Within DD-r²SCANH with spin-orbit coupling, Lu3TaO7 (#20) is found to have an Eg^dir − Eg (DD-r2SCANH) of 0.13 eV.
BaCu2O4 (#65) was studied in r²SCAN+rVV10, where its magnetic moment per atom equals 0.00 Bohr magnetons per atom.
Within r2SCAN meta-GGA, Co2AlSi2 (#156) is found to have a formation enthalpy of -0.48 eV atom⁻¹.
Within r2SCAN meta-GGA, NaBiGe2O6 (R3) is found to have a V/N of 10.6 A^3/atom.